Simulation summary

Task: estimate the DFT-PBEsol result for a two-dimensional crystal of HfSSe4Te3Zr3.
Answer: work function 5.0 eV

Q: What does DFT-PBEsol give for the monoclinic Si6TaW2(100) surface in C2/m (film thickness 15.8 Å)?
A: The work function is 4.3 eV.

Task: estimate the DFT-r2SCAN result for the orthorhombic Bi2Ca(001) surface in Cmcm (film thickness 6.8 Å).
Answer: work function 4.0 eV

Q: What does DFT-PBE give for the β1-trinickel silicide(111) surface (film thickness 6.1 Å)?
A: The work function is 4.9 eV.

Task: estimate the DFT-r2SCAN result for the orthorhombic CN2Ta3(010) surface in Amm2 (film thickness 13.8 Å).
Answer: work function 4.5 eV

Task: estimate the DFT-PBEsol result for the tetragonal CHf2N2Zr(110) surface in I4mm (film thickness 6.8 Å).
Answer: work function 2.7 eV

Task: estimate the DFT-PBEsol result for the monoclinic CoOsSb4(110) surface in P2/m (film thickness 8.5 Å).
Answer: work function 4.6 eV

Q: What does DFT-PBE give for the hexagonal BBeTi(11-20) surface in P-6m2 (film thickness 9.8 Å)?
A: The work function is 4.3 eV.

Q: What does DFT-PBEsol give for a (001) slab of cubic europium sulfide (EuS) in Fm-3m (film thickness 11.4 Å)?
A: The work function is 2.6 eV.
When EuS (cubic, Fm-3m) is measured, the work function is 3.3 eV.

Task: estimate the PBE+D3(BJ) result for a two-dimensional crystal of monoclinic HfSTe in C2/m (thickness of 2 layers).
Answer: work function 4.9 eV

Task: estimate the DFT-PBEsol result for substitutional B on the Ge site in a sheet of BiGeSbTe4 (1-in-4 replacement) (remark: doubtful).
Answer: work function 4.5 eV

Q: What does DFT-r2SCAN give for the CaF2-type nickel disilicide(111) surface (film thickness 15.6 Å)?
A: The work function is 4.7 eV.
Experiment gives NiSi2 (Fm-3m) a work function of 5.03 eV.

Task: estimate the DFT-PBEsol result for a (100) film of Sn (about 12 Å thick).
Answer: work function 4.0 eV

Q: What does DFT-PBE give for a two-dimensional crystal of monoclinic NbS4W in Cm (1-layer)?
A: The work function is 6.0 eV.

Task: estimate the DFT-r2SCAN result for a film, in (001) orientation, of CoPt (~9 Å thick ({311} of the parent cubic lattice)).
Answer: work function 5.1 eV

Task: estimate the DFT (LDA) result for the C38-type manganese aluminum germanide(100) surface (film thickness 7.7 Å).
Answer: work function 4.6 eV

Task: estimate the DFT-PBEsol result for the hexagonal N6NbTa5(10-10) surface in P-62m (film thickness 4.5 Å).
Answer: work function 4.6 eV

Q: What does DFT-PBEsol give for the orthorhombic NiSi2Ti(001) surface in Pmmn (film thickness 14.5 Å)?
A: The work function is 3.6 eV.

Q: What does DFT (LDA) give for a film, in (100) orientation, of NiRu (parent-cubic {111} orientation, thickness of about 8 Å, with replacement of the outermost nickel by copper)?
A: The work function is 5.1 eV.

Q: What does optB88-vdW give for the orthorhombic AgCuIn4(110) surface in Cmme (film thickness 9.4 Å)?
A: The work function is 4.2 eV.

Q: What does PBEsol+D3(BJ) give for a film, in (110) orientation, of aluminum antimonide (AlSb) (~8 Å thick, outermost Sb replaced by Bi)?
A: The work function is 4.5 eV.

Task: estimate the DFT-PBEsol result for the trigonal AuCuIn2(10-10) surface in P-3m1 (film thickness 7.3 Å).
Answer: work function 4.0 eV

Task: estimate the DFT-PBE result for the orthorhombic MoSi6W2(001) surface in C222 (film thickness 13.3 Å).
Answer: work function 4.3 eV

Task: estimate the DFT-PBE result for the tetragonal MgSe2Zn(110) surface in P4/mmm (film thickness 8.2 Å) (remark: doubtful: the k-mesh, or the interpolation on it, may be too coarse).
Answer: work function 5.0 eV

Q: What does DFT-PBE give for the (110) surface of AgCuZn2 in P4/mmm (6.4 Å film)?
A: The work function is 4.4 eV.

Task: estimate the DFT (LDA) result for a two-dimensional crystal of monoclinic MoSeTe in P21/m (1-layer).
Answer: work function 4.9 eV

Task: estimate the DFT (LDA) result for a film, in (11-20) orientation, of yttrium diboride (YB2) (~10 Å thick, outermost Y replaced by Hf).
Answer: work function 4.2 eV

Q: What does DFT-PBE give for the orthorhombic Ag2O2Pd(010) surface in Immm (film thickness 9.1 Å)?
A: The work function is 5.1 eV.

Q: What does DFT-r2SCAN give for substitutional Cl on the Se site (site 5 of 5) in a sheet of Ga6SSe5 (1-in-15 replacement) (remark: doubtful)?
A: The work function is 3.7 eV.

Q: What does PBE+D3 give for the beta-potassium bismuth sulfide(10-10) surface (film thickness 3.6 Å)?
A: The work function is 3.7 eV.

Task: estimate the DFT-PBEsol result for the rutile vanadium dioxide(001) surface (film thickness 5.7 Å).
Answer: work function 4.9 eV
When VO2 (P21/c) is measured, the work function is 4.81 eV.

Task: estimate the DFT (LDA) result for a film, in (111) orientation, of aluminum (Al) (~12 Å thick, outermost Al replaced by Sn).
Answer: work function 4.4 eV